DFT results

Task: estimate the DFT (PBEsol) result for Cr5NiTe8 (space group #10) (-1.5% biaxial strain in the (001) plane, other dimensions held).
Answer: magnetic moment per atom 1.00 μ_B/atom

Task: estimate the r2SCAN meta-GGA result for Sc4BAs2 (space group I4/mmm).
Answer: theoretical density 4.103 g cm⁻³, mean nearest-neighbor separation 2.394 Å, cell length a 4.435 Å, unit-cell edge length c 14.01 Å and average of the 9 shortest interatomic distances from the As site 3.019 Å